Computed values

crystal & symmetry & case & functional & remark & result \\
\hline
the gas-phase dissociation InMe2(NiPr2) → InMe(NiPr2) + CH3 & - & - & PBE0-D3(BJ)//ωB97X-D3(BJ) & not checked against measurements & bond dissociation energy at 0 K 2.62 eV \\
acetic acid adsorbed on AlN(0001), with NH2 on three in four of the top Al atoms and NH3 on the rest & - & coverage 1.00 per nm², reacted: split into C2H3O2 (unbound) and H (on N), 1 O-H bond opened & ωB97M-V//r2SCAN+rVV10 & not checked against measurements; the slab has an unscreened polarization field; other products may be lower & adsorption energy of the reacted state relative to the gas-phase molecule (negative if exothermic) -0.76 eV \\
exchange reaction Al(C2H5)3(g) + Al(CH3)3(g) → Al(C2H5)2(CH3)(g) + Al(C2H5)(CH3)2(g) & - & - & ωB97X-D3(BJ) & - & first reactant's reacting Al–C bond length 1.96 angstrom; Mayer's bond order for the reacting aluminum-carbon bond in the first-listed reactant 1.03; Hirshfeld charge of Al in the first reactant 0.57 e; Al–C bond length (reacting bond, second reactant) 1.96 angstrom; Mayer bond order of the reacting Al-C bond in the second reactant 1.05; net atomic charge of Al in the second reactant from Hirshfeld analysis 0.59 e \\
the reaction CNH2* → NH2* + C* on Cu(111) & - & - & harmonic transition-state theory on RPBE//rev-vdW-DF2 & - & log10 of the rate constant of the forward reaction in s⁻¹ at 200 °C -14.2; log10 of the rate constant of the forward reaction in s⁻¹ at 300 °C -9.5; log10 of the rate constant of the forward reaction in s⁻¹ at 400 °C -6.2; log10 of the reverse reaction rate per site in s⁻¹ at unit coverages and 300 °C 6.4 \\
inward diffusion of O at the Al-terminated θ-CuAl2(001) surface & - & the most weakly bound atom of an adsorbed layer of 5.5 O atoms/nm² (4 per cell), with the others left on the surface, from its most stable site on the surface to that up to 2.15 Å deep & RPBE on rescaled rev-vdW-DF2 geometries & not checked against measurements & overall energy barrier without zero-point correction 1.87 eV \\
gaseous AcOH & - & name: acetic acid & ωB97M-V//ωB97X-D3(BJ) & - & vertical ionization energy 10.78 eV; first adiabatic ionization energy 10.44 eV \\
Pca2₁ Hf0.5Zr0.5O2 with 9.38% Ti on the cation sites & - & no applied stress, one quasirandom Zr15Hf14Ti3O64 supercell, lowest-energy route found for polarity inversion of 32 f.u., path unconstrained & r2SCAN & not checked against measurements; may be too low; the saddle is unconfirmed & ferroelectric switching barrier 29.4 meV per formula unit \\
Σ3 [1-10] (22-1)/(001) asymmetrical tilt grain boundary in diamond-structure silicon & - & - & PBEsol & from thin grains and few k-points, so it can be tenths of an eV off; the two grains' band edges are offset, which narrows the gap & highest occupied state energy referenced to the bulk valence-band maximum 0.10 eV; lowest unoccupied level measured from the bulk CBM -0.09 eV \\
O interstitial at the asymmetric Σ75 (3 -4 0)/(2 -11 10) grain boundary in bcc W (52.2°) & - & number 106 of 117 candidate sites, most stable first, ranked by a machine-learned force field, solute areal density 0.66 nm⁻² & r2SCAN + Landauer transport & this method missed its lab check on pure metals' clean boundaries; it moved off that site as it relaxed & solute-induced increase in specific grain boundary resistance 0.070 fΩ m²; resistance-area product 1.69 fΩ m²; mean electron reflection probability for incidence from the (3 -4 0) grain 57.8 %; mean electron reflection probability for incidence from the (2 -11 10) grain 58.2 %; Landauer conductance per unit cross-sectional area 0.3424 ×10¹⁵ S/m² \\
a-Si3N4 with 4.3 NH2/nm² and 4.3 NH/nm² & - & reaction N-H* + MoO2Br2 → N-MoO2Br* + HBr, 1.16 nm² slab cell, gas phase at 10 Pa & transition-state theory on HSE06-D3(BJ)//r2SCAN+rVV10 & r2SCAN+rVV10 missed its lab check on sticking probabilities; its edge-sharing tetrahedra may be unusually reactive; one patch of a glass that a learned potential made; the adsorbed by-product has given its proton to another atom; the slab has a lower form; with estimated vibrations & log10 of the net turnover frequency in s⁻¹ at 150 °C, neglecting competing reactions 1.3; log10 of the net turnover frequency in s⁻¹ at 250 °C, neglecting competing reactions 3.7; log10 of the net turnover frequency in s⁻¹ at 350 °C, neglecting competing reactions 4.1; log10 of the net turnover frequency in s⁻¹ at 450 °C, neglecting competing reactions 4.0 \\
[FeCl(OH)(H2O)4]⁺ dissolved in water & - & total spin 5/2 in an octahedral environment & B3LYP-D4/C-PCM with no outer waters & - & Fe–Cl bond length 2.288 angstrom; iron–hydroxide bond length 1.848 angstrom; minimum Fe–O(H2O) bond distance 2.134 angstrom; longest Fe–water bond distance 2.185 angstrom \\
slab model of the orthorhombic Pbcn HfO2 (110) surface (free-standing, 4 cation layers) & - & indexing cell 4.9 Å × 5.7 Å × 5.2 Å, H2O uptake of 3 per 39 Å² per side & r2SCAN+rVV10 & not checked against measurements & effective coordination number (ECN) in cation layer 1 from the surface, top and bottom averaged 5.8; effective coordination number (ECN) in cation layer 2 from the surface, top and bottom averaged 5.9 \\
N-doped amorphous Ga-Zn-O (one N_O, Ga:Zn = 1:5) & - & Fermi level at the conduction band edge, reference states ½N2 and ½O2, oxygen site with original nearest neighbors Ga (1.87 Å) and Zn (2.02, 2.03, 2.12 Å) & DD-PBE0 & a learned potential made the glass; not checked against measurements, and a related check on crystals missed; one site in one model & formation energy of the defect in the +1 charge state 6.59 eV; formation energy of the defect in the -1 charge state 3.29 eV \\
reaction Ti(CH3CH(CH2)CH3)I3* + H* → TiI3* + CH3CH(CH3)CH3* on Al-terminated γ-TiAl(110) & - & - & r2SCAN+rVV10//rev-vdW-DF2 & this method puts whole depositions too far uphill; the slab's lower magnetic state isn't used & energy change of the surface reaction, each species adsorbed on its own -0.13 eV \\
non-crystalline AlOF & - & reaction Al* + 3 F* + HCl(g) → Al vacancy + AlF2Cl(g) + HF(g) at a top Al atom (originally bonded to 4 F and 2 O), 1.39 nm² cell of a rebuilt version of the surface & rev-vdW-DF2//r2SCAN+rVV10 & r2SCAN+rVV10 missed its lab check on which materials etch; one site of one small amorphous model & overall reaction energy per removed atom 4.91 eV \\
free-standing (011) slab of polar orthorhombic (Pca21) Hf0.5Zr0.5O2 with 8 cation layers & - & c as the polar axis, Hf layers alternating with Zr layers, 37 Å² surface cell with 3 H2O added to each side and 1 H⁺ removed from the positive side and placed on the negative side & r2SCAN+rVV10 & not checked against measurements; sensitive to the arrangement of H & E_vac(P+ face) − E_vac(P− face) 0.83 eV \\
yttrium-doped tetragonal HfO2 (P42/nmc), 6.25% of cation sites, with O vacancies on 1.56% (compensating) plus 1.56% (uncompensated) of O sites & - & σ = 0, single SQS configuration, Hf30Y2O62 & r2SCAN+rVV10 & the tetragonal cell is distorted, and is tetragonal only on average & cell volume normalized per cation site 33.24 Å^3 \\
amorphous InGaZnO4 of low density (5.24 g/cm³) & - & O atom (of a hydroxyl; neighbours Ga at 2.02 Å (which has 5 O), In at 2.18 Å (5 O); H at 1.002 Å; 1.0 Å from the defect) at interstitial H (charge -1; as a hydroxyl; nearest metals Ga at 2.5 Å, In at 2.6 Å, In at 2.9 Å, Ga at 2.9 Å and In at 3.0 Å) & r2SCAN ΔSCF & a learned potential made the glass; metals trap two of the electrons, and in HSE06 such forms are almost never as stable as charge +1; includes a lasting rearrangement of the glass; without the cell's charged background, about 0.2 eV higher per unit of positive charge & ΔE_B(O 1s) with respect to the pristine-film O average 0.69 eV \\
gas-phase addition reaction of MoO2Cl2 with BCl3 giving MoO(BCl2O)Cl3 & - & - & ωB97M-V//ωB97X-D3(BJ) & not checked against measurements; part of the path wasn't followed, so the barrier may be higher & enthalpy of the singlet transition state relative to the separated reactants at 298 K 6.3 kJ/mol \\
HfSiO4 & I4_1/amd & vacant hafnium site (VHf), charge -3, spin 1/2, about Cs symmetry, nucleus: O with 1 Si at 1.61 Å and 2 Hf at 2.13 to 2.30 Å, 2.74 Å from the atom with the most spin, mean of 2 alike & r2SCAN on HSE06 geometries & this charge is never the stable one & net unpaired spin inside the atomic Voronoi polyhedron 0.027 electrons \\
asymmetric Σ3 (774)/(558) grain boundary with a [1-10] tilt axis in bcc Nb & - & - & r2SCAN & may depend on the cell's size & minimum Nb-Nb distance 2.49 angstrom \\
diffusion of the interstitial C along the Σ3 (111)[1-10] symmetric tilt grain boundary in CsCl-type NiAl & - & - & RPBE & not checked against measurements & E_m along [1-10] 0.81 eV; E_m along [11-2] 0.81 eV; lowest activation energy for migration along the boundary minus that in the bulk 0.41 eV; migration barrier in the easiest direction minus the bulk's, plus the segregation energy -0.73 eV \\
single Cu adatom on freestanding monolayer graphene with a divacancy edged by 4 alternating N and O dopants & - & - & RPBE on r2SCAN+rVV10 geometries & the same calculation in r2SCAN+rVV10 missed its lab check & E_b at the lowest-energy site, relative to the free atom (positive = bound) 1.58 eV; E_TS (through-sheet penetration, free atom = 0) -1.52 eV; most favourable site energy, adatom on the perfect sheet taken as zero -1.68 eV; E_TS for penetration vs. adatom on the pristine sheet -1.62 eV \\
3C-SiC & - & interstitial iron atom (Fe_i), in the most stable geometry along its diffusion pathway & r2SCAN & not checked against measurements & Ω_rel at q = 0 9.6 Å^3 \\
interstitial C at the Σ3 (112)[1-10] symmetric tilt grain boundary in CsCl-type RuAl & - & one solute atom per 0.87 nm² & r2SCAN & not checked against measurements; the host has moments that may be an artifact & ground-state-site segregation energy from an interstitial site in bulk RuAl (negative if energetically favourable) -1.39 eV \\
wz-GaN:Ca,Si with 8.33% Ca and 8.33% Si as percentages of all cation sites & - & σ = 0, single SQS configuration, Ga40Ca4Si4N48 & r2SCAN+rVV10 & - & average Born dynamical charge of Ga transverse to the c axis 2.65 e; mean Born dynamical charge of Ga along [0001] or [001] (c axis) 2.78 e; average Born dynamical charge of Ca transverse to the c axis 2.16 e; mean Born dynamical charge of Ca along [0001] or [001] (c axis) 2.27 e; average Born dynamical charge of Si transverse to the c axis 3.19 e; mean Born dynamical charge of Si along [0001] or [001] (c axis) 3.26 e \\
the gas-phase dissociative ionization e⁻ + Au(NH3) → Au⁺ + NH3 + 2 e⁻ & - & - & r2SCAN-D4//ωB97X-D3(BJ) & not checked against measurements & thermochemical onset at 0 K 10.32 eV \\
B3 (zinc blende) Ga0.75Sc0.25N with compensating vacancy fractions of 4.17% on the cation site and 4.17% on the N site & - & σ = 0, single SQS configuration, Ga34Sc12N46 & LDA & the same calculation in HSE06 missed its lab check & calculated energy gap (counting any defect levels) 0.9 eV \\
SiH3SiH2SiH2* → SiH2SiH2* + SiH3* on Ni-terminated δ-Ni2Si(100) (lattice parameters b < a < c) & - & - & harmonic transition-state theory on RPBE//rev-vdW-DF2 & an earlier saddle may be higher & log10 of the reverse reaction rate per site in s⁻¹ at unit coverages and 300 °C 6.6 \\
PH3 adsorbed on hydroxylated rutile SnO2(110), with 4.7 terminal OH and 4.7 bridging OH per nm² & - & coverage 0.78 per nm², intact & ωB97M-V//r2SCAN+rVV10 & not checked against measurements; depends on the slab's thickness & E_ad (negative values indicate attraction to the surface) -0.28 eV \\
InGaZnO4 (space group R3m) doped with 3.1×10²¹ cm⁻³ Ge on 25% of the Ga sites & - & crystal with separate Ga and Zn layers, neutral dopants in a periodic supercell, undoped r2SCAN lattice parameters, without SOC & r2SCAN & not checked against measurements & calculated host E_g without dopants 1.748 eV \\
gas-phase protolysis RhCp(CO)2 + HCl → RhCl(CO)2 + CpH & - & - & ωB97M-V on a saddle from the learned potential OrbMol-v2 & not checked against measurements; DFT didn't confirm this saddle & electronic energy of the singlet transition state relative to the separated reactants 87.4 kJ/mol \\